Simulation summary

revTPSS predicts that HfZrCN (P3m1, no. 156) has an average DOS within approximately ±0.4 eV of the Fermi level of 0.321 states/eV per atom.

GFN1-xTB (tight binding) gives a neutral Si vacancy (V_Si) (site 2 of 4) in Si4CGe3 (R3m, no. 160) (32-atom supercell) an average DOS within approximately ±0.4 eV of the Fermi level of 0.388 states/eV per atom.

rVV10 predicts that TaWS3Se (P3m1, no. 156) has an average DOS within approximately ±0.4 eV of the Fermi level of 0.348 states/eV per atom.

GGA-PBE predicts that a (11-20)-oriented surface of NiAs-type ZrTe (3.7 Å thick film) has an average DOS within approximately ±0.4 eV of the Fermi level of 1.248 states/eV per atom.

revPBE gives a neutral Cr vacancy in TiCrC2 (R-3m) (28-atom cell) (remark: doubtful: the average over energy may be far from the value at the Fermi level itself, and can even change the other way) an average DOS within approximately ±0.4 eV of the Fermi level of 0.488 states/eV per atom.

GGA-PBE gives a neutral N interstitial (N_i) in khatyrkite (Al2Cu) (24-atom supercell) an average DOS within approximately ±0.4 eV of the Fermi level of 0.323 states/eV per atom.

GGA-PBE gives the neutral Re self-interstitial (Re_i) in Re7B3 (P63mc, no. 186) (40-atom supercell) an average DOS within approximately ±0.4 eV of the Fermi level of 0.507 states/eV per atom.

revPBE gives Ga substituting for Si in MoNiSi (F-43m) (25% Ga) an average DOS within approximately ±0.4 eV of the Fermi level of 1.057 states/eV per atom, a near-EF spin polarization of 23.54 %, a total magnetization of the cell of 4.983 Bohr magnetons and a largest local magnetic moment (spin contribution) of 0.918 Bohr magnetons.

RPBE predicts that TiTa2NbC4 (P-1) has an average DOS within approximately ±0.4 eV of the Fermi level of 0.327 states/eV per atom.

LDA predicts that P incorporated on the S sublattice (P_S) (site 5 of 6) in HfNbSnS6 (P3m1, no. 156) (1 out of 24) has an average DOS within approximately ±0.4 eV of the Fermi level of 0.234 states/eV per atom.

RPBE gives a neutral C vacancy (V_C) in ZrNbC2 (R-3m, no. 166) (28-atom supercell) an average DOS within approximately ±0.4 eV of the Fermi level of 0.281 states/eV per atom.

r²SCAN gives a neutral V-on-Zr antisite in C15 ZrV2 (Fd-3m) (24-atom cell) (remark: doubtful) an average DOS within approximately ±0.4 eV of the Fermi level of 1.706 states/eV per atom.

r²SCAN predicts that a neutral Pd vacancy (V_Pd) (next to 6 Pd and 6 Pt) in PtPd2 (P-3m1, no. 164) (24-atom supercell) (remark: doubtful) has an average DOS within approximately ±0.4 eV of the Fermi level of 1.438 states/eV per atom.

GGA-PBE gives Ge incorporated on the Al sublattice (Ge_Al) (site 2 of 3) in Ni2Al5 (R-3m, no. 166) (1 out of 20) an average DOS within approximately ±0.4 eV of the Fermi level of 0.391 states/eV per atom.

GGA-PBE predicts that TiMoN2 (P3m1, no. 156) has an average DOS within approximately ±0.4 eV of the Fermi level of 0.491 states/eV per atom.

r²SCAN gives Ta incorporated on the vanadium sublattice (Ta_V) (next to 4 Cr and 4 V) in V3Cr (Fm-3m, no. 225) (1 out of 24) an average DOS within approximately ±0.4 eV of the Fermi level of 1.335 states/eV per atom.

GGA-PBEsol predicts that NbTi3Si4 (Pmmm, no. 47) has an average DOS within approximately ±0.4 eV of the Fermi level of 0.601 states/eV per atom.

GGA-PBE gives InAlNSb (R3m, no. 160) an average DOS within approximately ±0.4 eV of the Fermi level of 0.248 states/eV per atom.

LDA gives Si4C3Ge (Pmm2) an average DOS within approximately ±0.4 eV of the Fermi level of 0.113 states/eV per atom.

SCAN gives a neutral Ti-on-Al antisite (next to 8 Al, 2 Ti and 2 W) in TiWAl6 (C2/m) (24-atom cell) an average DOS within approximately ±0.4 eV of the Fermi level of 0.306 states/eV per atom.

GGA-PBE predicts that a neutral Hf vacancy (V_Hf) (site 3 of 3) in HfTiN2 (C2, no. 5) (36-atom supercell) has an average DOS within approximately ±0.4 eV of the Fermi level of 0.337 states/eV per atom.

GGA-PBEsol gives Ta3AlSi2C5 (Cm) an average DOS within approximately ±0.4 eV of the Fermi level of 0.176 states/eV per atom.

GFN1-xTB (tight binding) gives TiMoS4 (P-6m2) (remark: doubtful: it relaxed to a cell whose proportions differ from the given one's by over 8%) an average DOS within approximately ±0.4 eV of the Fermi level of 0.407 states/eV per atom.

PBE+D3(BJ) predicts that Hf2SSeTe2 (P3m1, no. 156) has an average DOS within approximately ±0.4 eV of the Fermi level of 0.206 states/eV per atom.